First-principles data

V<sub>4</sub>ZnAlC<sub>2</sub> [P-6m2, #187] was studied in PBEsol (remark: without LO-TO splitting), where its highest zone-center phonon frequency equals 736 cm⁻¹.
Within PBEsol, TaW<sub>2</sub>MoP<sub>4</sub> [P-6m2, #187] (remark: without LO-TO splitting) is found to have a highest zone-center phonon frequency of 448 cm⁻¹.
Within LDA, Sn<sub>6</sub>SiC [P3m1, #156] (under biaxial strain of +1.5% in the (0001) plane) (remark: without LO-TO splitting) is found to have a highest zone-center phonon frequency of 545 cm⁻¹.
Within rVV10, SrBi<sub>2</sub>O<sub>4</sub> [C2/m, #12] (+1% strain applied along the [001] axis) (remark: without LO-TO splitting) is found to have a highest zone-center phonon frequency of 628 cm⁻¹.
Na<sub>2</sub>PbBr<sub>4</sub> [Cmmm, #65] was studied in PET-OMAD-S (machine-learned potential) (remark: without LO-TO splitting), where its highest zone-center phonon frequency equals 166 cm⁻¹.
Within PBEsol, Co<sub>2</sub>PdSn<sub>4</sub> [R-3m, #166] (under biaxial strain of +2.25% in the (0001) plane) (remark: without LO-TO splitting) is found to have a highest zone-center phonon frequency of 212 cm⁻¹.
Ge<sub>5</sub>SSe<sub>2</sub>Te<sub>2</sub> [R3m, #160] was studied in r2SCAN (remark: without LO-TO splitting), where its highest zone-center phonon frequency equals 243 cm⁻¹.
Zn<sub>4</sub>SnSe<sub>5</sub> [I4/mmm, #139] was studied in r2SCAN (remark: without LO-TO splitting), where its highest zone-center phonon frequency equals 191 cm⁻¹.
Within PBEsol, Fe<sub>3</sub>Ag<sub>3</sub>O<sub>4</sub> [R-3m, #166] (same cell size and shape as Ag<sub>3</sub>Au<sub>3</sub>O<sub>4</sub>) (remark: without LO-TO splitting) is found to have a highest zone-center phonon frequency of 541 cm⁻¹.
KAlS<sub>2</sub> [I-42d, #122] was studied in PET-OMAD-S+D3(BJ) (machine-learned potential) (remark: without LO-TO splitting), where its highest zone-center phonon frequency equals 466 cm⁻¹.
alpha-NbPd<sub>3</sub> (+1.8% shear, axes [110] and [001]) was studied in PBEsol (remark: without LO-TO splitting), where its highest zone-center phonon frequency equals 211 cm⁻¹.
Within SevenNet-0 (machine-learned potential), LiTi<sub>2</sub>IO<sub>6</sub> [R3, #146] (remark: without LO-TO splitting) is found to have a highest zone-center phonon frequency of 737 cm⁻¹.
TaVIr<sub>2</sub> [I-4m2, #119] (same cell size and shape as TaCoIr<sub>2</sub>) was studied in r2SCAN (remark: without LO-TO splitting), where its highest zone-center phonon frequency equals 305 cm⁻¹.
CdMgSTe [Pmm2] (-1.5% biaxial strain in the (100) plane) was studied in r2SCAN (remark: without LO-TO splitting), where its highest zone-center phonon frequency equals 333 cm⁻¹.
Within r2SCAN, GaNbO<sub>4</sub> [I-4, #82] (+2% strain applied along the [110] axis) (remark: without LO-TO splitting) is found to have a highest zone-center phonon frequency of 1027 cm⁻¹.
Ba<sub>2</sub>Pd [I4/mmm, #139] (same cell size and shape as Sr<sub>2</sub>Pd) was studied in HSE06 (remark: without LO-TO splitting), where its highest zone-center phonon frequency equals 116 cm⁻¹.